Calculated properties

Q: What does DFT-LDA give for Bi2Na2O2SSe (P4mm)?
A: The V/N is 18.6 Å^3/atom.

Q: What does PET-MAD-S 1.6 (machine-learned potential) give for Al3GaP2Bi2 (C2)?
A: The K_0 is 59 GPa.

Q: What does PET-OMat-S (machine-learned potential) give for Pt2VNb (P4/mmm)?
A: The ΔH_f is -0.59 eV/atom.

Task: estimate the r2SCAN meta-GGA result for Ca4Al3GaO10 (C2/m).
Answer: m_e* 0.42 m0

Q: What does SevenNet-0 (machine-learned potential) give for LuRb3Br6 (R-3)?
A: The V/N is 41.1 Å^3/atom.

Q: What does SCAN+rVV10 give for In3Hg2Na3Te8 (P-4) (remark: doubtful: it includes the strain energy of another functional's geometry)?
A: The ΔH_f is -0.49 eV/atom.

Task: estimate the r2SCAN meta-GGA result for In2AlGaN3Sb (Cm) (on the lattice of In2AlGaN3As).
Answer: DOS within ~0.2 eV of E_F 0.171 states/eV per atom

Task: estimate the DFT-LDA result for ordered Hf1.5Ti0.5Rh (P4mm).
Answer: computed band gap E_g 0.00 eV